DFT results

amorphous In-Ga-Zn oxide (In:Ga:Zn = 3:2:1), O atom (bonded to 2 In and 1 Ga; 2.80 Å from the defect) at an O vacancy (charge 0; the missing O was bonded to 3 In; nearest metals In at 1.7 Å, In at 2.0 Å, In at 2.3 Å, Ga at 3.0 Å and Ga at 3.5 Å) by r2SCAN meta-GGA (remark: such values missed their lab check; a learned potential made the glass) → C_Q (e²qQ/h) of ¹⁷O 4.84 MHz, η_Q 0.48
a bilayer of SnSSe (S-Sn-Se from the bottom) on ZrS2 in AbC BcA stacking, sites lettered from the bottom, anions in capitals, strained to a common lattice by rev-vdW-DF2 (remark: not checked against measurements) → calculated band gap 0.67 eV
chlorine incorporated in place of oxygen in a low-density amorphous InGaZnO4 network (mass density 5.24 g/cm³), O site, d(Ga–O) = 1.81, 1.86 Å and d(Zn–O) = 2.00 Å in the defect-free cell by HSE06 (relaxed in HSE06) (remark: a learned potential made the glass; not checked against measurements; one site in one model; a lower form exists) → Fermi level, counted upwards from the conduction band minimum, at which the ion takes two electrons and parts into a neutral O vacancy and a distant ion (charge +1) 0.40 eV
amorphous InZnO_x (In/Zn = 1/3), O atom (bonded to 4 Zn at 1.97 to 2.00 Å), pristine, quenched model 7 by LAK on r2SCAN geometries (remark: such values missed their lab check; a learned potential made the glass) → C_Q (e²qQ/h) of ¹⁷O -2.01 MHz
4H-SiC (P6_3mc, No. 186), boron atom occupying a silicon lattice site next to an interstitial fluorine atom, 4H polytype, charge -1, spin 1/2, on the quasi-cubic site of Si, about C1 symmetry, nucleus: Si with 4 C at 1.83 to 1.89 Å, 4.29 Å from the atom with the most spin by HSE06 hybrid DFT (remark: this charge is never the stable one; the isotropic part lacks core polarization) → isotropic hyperfine interaction with the ²⁹Si nucleus -28.7 MHz, ²⁹Si anisotropic hyperfine parameter b (with A∥ = a + 2b) -3.10 MHz
all-amorphous SiO2-on-InGaZnO4 stack, O atom (bonded to 1 H at 1.03 Å and 2 Si at 1.72 to 1.74 Å; bonded to the added H; 3.4 Å into the amorphous SiO2 from the interface) at interstitial H (charge +1; 4.1 Å into the amorphous SiO2 from the interface) in a stack by HSE06 ΔSCF (remark: atoms' shifts narrowly missed their lab check; one small model of the interface; includes this model's interface dipole) → O 1s binding energy shift relative to the average inside the defect-free amorphous InGaZnO4 4.67 eV
amorphous In-Ga-Zn oxide (In:Ga:Zn = 2:1:1), O atom (bonded to 4 In; 3.39 Å from the defect) at interstitial H (charge -1; as H on metal; nearest metals In at 1.8 Å, In at 2.1 Å, In at 2.8 Å, Ga at 3.1 Å and In at 3.2 Å) by HSE06 on r2SCAN geometries (remark: such values missed their lab check; a learned potential made the glass; usually not the lowest form at this charge) → C_Q (e²qQ/h) of ¹⁷O -2.67 MHz
β-Ga2O3 (C2/m, No. 12), bromine atom occupying an oxygen lattice site, charge +2, spin 1/2, on the O site with 3 Ga at a mean 1.91 Å, about C1 symmetry, nucleus: Ga with 6 O at 1.92 to 2.16 Å, 2.16 Å from the atom with the most spin by DD-PBE0 on HSE06 geometries (remark: this charge is never the stable one) → ⁶⁹Ga quadrupole coupling constant 23.5 MHz, atomic spin population (Voronoi partitioning) -0.001 electrons
V_N–2H complex near the interface of Si3N4 on the polar GaN faces, 6.0 Å into the GaN from its (000-1) nitrogen-face interface with Si3N4 (interface 2) by HISS (remark: one site in one model; a metastable level in HSE06; its depth differs with its charge; the same calculation in HSE06 missed its lab check) → ε(+3/+2) − E_VBM, GaN 2.79 eV, ε(+2/+1) − E_VBM, GaN 1.50 eV
m-HfO2, indium atom occupying a hafnium lattice site next to a scandium atom occupying a hafnium lattice site, charge -1, spin 1/2, about C1 symmetry, nucleus: O with 2 Hf at 2.01 to 2.12 Å and 1 In at 2.11 Å, 2.93 Å from the atom with the most spin by HSE06 hybrid DFT (remark: a lower, rearranged state exists) → ¹⁷O A_iso -5.37 MHz, ¹⁷O dipolar hyperfine coupling T (A∥ = a_iso + 2T) -5.08 MHz, nuclear quadrupole coupling constant of ¹⁷O -2.65 MHz, quadrupolar asymmetry parameter η_Q 0.64, atomic spin population (Voronoi partitioning) 0.027 electrons, PAW-sphere s spin population of the atom 0.001 electrons
iridium oxide IrO2 (P4_2/mnm, No. 136), interstitial argon atom, at 1 bar Ar, assuming no compound formation by r2SCAN+rVV10 on rescaled r2SCAN geometries (remark: not checked against measurements) → log10 of the argon solubility (atoms per host atom) at 100 °C -128.3, log10 of the argon solubility (atoms per host atom) at 400 °C -74.4, log10 of the argon solubility (atoms per host atom) at 800 °C -49.4
cubic Sc2O3 (Ia-3), Zr on Sc's site next to a vacancy of O, in its lowest form at each charge by DD-r2SCAN (remark: not checked against measurements) → lowest principal value of the force dipole tensor at defect charge q = -1, Fermi level at the top of the valence band (positive when it dilates the crystal) 3.0 eV, middle of the three eigenvalues of the elastic dipole P, charge state q = -1, Fermi level pinned at the VBM, P > 0 for expansion 3.8 eV, elastic dipole tensor, max. principal value (q = -1, E_F at VBM, > 0 for expansion) 7.5 eV
C (Fd-3m), Cd on C's site, charge -1, spin 1/2, about C3v symmetry, nucleus: C with 4 C at 1.49 to 1.56 Å, 1.49 Å from the atom with the most spin, mean of 3 alike by DD-PBE0 on HSE06 geometries → isotropic ¹³C hyperfine coupling constant -17.9 MHz, dipolar part of the ¹³C hyperfine interaction, (A∥ − A_iso)/2 1.05 MHz, atomic spin population (Voronoi partitioning) 0.000 electrons
the aqueous cleavage of the Hf-O bond of Hf(OH)3-OHf(OH)3 (a cluster model of HfO2) by HF2⁻, 6 further explicit waters, etchant at 1 mol/L, a path on which the metal first binds the new group by ωB97M-V/SMD//B3LYP-D4 (remark: this method missed its lab check; includes the metal's uptake of water; the metal may hold too few waters; forms with a further bridge, which can be much lower, were left out) → ΔG(separated reactants → reactant complex) at 25 °C -132.2 kJ/mol, G_rel of the 1st TS (forming Hf–F bond, 25 °C, zero at separated reactants) -100.2 kJ/mol, G_rel of the 1st intermediate (intact bond, new metal-bound group other than H2O, T = 25 °C, referenced to separated reactants) -155.2 kJ/mol, ΔG(separated reactants → transition state 2) for forming the Hf–F bond at 25 °C -132.9 kJ/mol, Gibbs free energy of the second intermediate (bond intact, new non-water ligand on the metal) relative to the separated reactants at 25 °C -191.7 kJ/mol, ΔG(TS3, Hf–O cleavage) vs. separated reactants at 25 °C -135.9 kJ/mol
amorphous GaZnO_x (Ga/Zn = 1/5), O atom (bonded to 4 Zn; 3.06 Å from the defect) at an O vacancy holding two H (charge +2; as one H on metal and a hydroxyl; the missing O was bonded to 4 Zn; nearest metals Zn at 1.9 Å, Zn at 1.9 Å, Zn at 2.3 Å, Zn at 2.9 Å and Zn at 3.1 Å) by HSE06 on r2SCAN geometries (remark: such values missed their lab check; a learned potential made the glass) → C_Q (e²qQ/h) of ¹⁷O -2.70 MHz
diamond-cubic Ge (Fd-3m, No. 227), bismuth-vacancy complex, at the measured lattice, charge -2, spin 1/2, about Cs symmetry, nucleus: Ge with 3 Ge at 2.44 to 2.45 Å and 1 Bi at 2.73 Å, 4.62 Å from the atom with the most spin, mean of 2 alike by HSE06 hybrid DFT (remark: probably depends on the cell's size; sensitive to the k-mesh; the isotropic part lacks core polarization) → a_iso(⁷³Ge) -2.68 MHz, uniaxial part (A∥ − A_iso)/2 of the Ge-73 hyperfine tensor -1.36 MHz
SiMe3(NMe2) adsorbed on hydroxylated monoclinic ZrO2(001), with 7.5 bridging OH per nm², molecular adsorption, coverage 0.93 nm⁻² by rev-vdW-DF2//r2SCAN+rVV10 (remark: not checked against measurements) → E_slab+ads − E_slab − E_ads,free -0.84 eV
clean InP(110) surface, reaction GeH4(g) → GeH3* + H* (dissociative adsorption; GeH3 goes to the In atom and H to the P atom) at two bonded surface atoms (bare In and bare P), surface supercell of 1.47 nm² by r2SCAN+rVV10 → QTAIM (Bader) charge of the reacting P atom at the transition state -0.77 e, QTAIM (Bader) charge of the reacting In atom at the transition state 0.88 e, QTAIM (Bader) charge of the reacting Ge atom at the transition state 0.87 e, QTAIM (Bader) charge of the reacting H atom at the transition state -0.12 e
nitrogen vacancy near the SiO2/GaN(1-100) interface, 1.7 Å into the GaN from interface 1, at a site bonded to 4 Ga, Fermi level at the VBM of GaN, against N2 molecules by r2SCAN meta-GGA (remark: one site in one model; not checked against measurements) → E^f (q = 0) 3.66 eV, E^f (q = -2) 9.65 eV
wurtzite AlN (P6_3mc, No. 186), vanadium atom occupying an aluminum lattice site, charge 0, spin 1, about C3v symmetry, nucleus: Al with 4 N at 1.88 to 1.90 Å, 3.13 Å from the atom with the most spin, mean of 6 alike by PBEsol on HSE06 geometries (remark: the isotropic part lacks core polarization) → a_iso(²⁷Al) 9.92 MHz, ²⁷Al anisotropic hyperfine constant b (A∥ = a + 2b) 0.82 MHz
Al(CH3)I* → Al(CH3)* + I* on Al/Cu-terminated η2-CuAl(001) (axes b < c < a) by RPBE//rev-vdW-DF2 (remark: the saddle has no imaginary mode on a rigid slab) → energy barrier for the surface reaction from the adsorbed initial state 0.24 eV
reaction Pt(CH3)3(Cp)* → Pt(CH2)(CH3)2(Cp)* + H* on Si-terminated PtSi(011) (axes b < a < c) precovered with 17.7 Pt per nm², A = 1.58 nm² by rev-vdW-DF2 (remark: this method missed its lab check on clean surfaces' barriers; an adsorbed state may be short-lived; the barrier may be far too high, as the path may not begin at the reactant's lowest pose) → energy barrier for the surface reaction from the adsorbed initial state 0.65 eV
[Fe(H2O)6]^3+ + C7H6N2 <=> [Fe(C7H6N2)(H2O)5]^3+ + H2O (aqueous), ligand, in any protonation state: benzimidazole by r2SCAN-D4/SMD//B3LYP-D4 with 12 explicit outer waters (remark: the same calculation in ωB97M-V/SMD missed its lab check; the method's mean absolute error on like measurements is 2.9 log units) → lg K for complex formation at 25 °C 4.9
the aqueous oxidation of the Ge-Si bond of Ge(OH)-Si at a corner of a ten-atom cage cut from silicon and capped with H, as on a (111) face, with Si elsewhere (a cluster model of SiGe) by H2O2, 3 further explicit waters, etchant at 1 mol/L, multistep oxidation by ωB97M-V/C-PCM//B3LYP-D4 (remark: this method missed its lab check; the change with temperature is unreliable; ωB97M-V's barriers for Ge and SiGe are far above those from measured etch rates) → decadic logarithm of the Eyring–Polanyi rate per bond in s⁻¹ at 80 °C with etchant at 1 mol dm⁻³ -1.3